At the HISS level, tetragonal rutile SnO2 (+1.6% uniaxial strain along [110]) shows a lowest optical phonon at the zone centre (negative if imaginary) of 147.2 cm⁻¹.
At the r2SCAN level, ZrSnO4 in I-4m2 shows a lowest optical phonon at the zone centre (negative if imaginary) of 146.1 cm⁻¹, a mean lattice thermal conductivity at 300 K of 19.57 W/(m K), a lattice thermal conductivity across the c axis at 300 K of 23.37 W/(m K) and a mean lattice thermal conductivity at 300 K with a single isotope of each element of 19.91 W/(m K).
According to r2SCAN, CdZn4Se4Te in R3m (at 2 GPa) has a lowest optical phonon at the zone centre (negative if imaginary) of 22.90 cm⁻¹.
At the r2SCAN level, GaMnHf in I4mm, #107 shows a lowest optical phonon at the zone centre (negative if imaginary) of 168.0 cm⁻¹.